Calculated properties

a learned potential, at 300 K with vibrations, on a structure that the potential relaxed and DFT didn't gives Al2Zn9La (I4_1/amd, tetragonal) a vibrationally corrected equilibrium volume at 300 K (machine learning interatomic potential) of 16.81 Å³/atom.
a learned potential, at 300 K with vibrations, on a structure that the potential relaxed and DFT didn't gives LaTi4S8 (R-3m) a vibrationally corrected equilibrium volume at 300 K (machine learning interatomic potential) of 21.49 Å³/atom.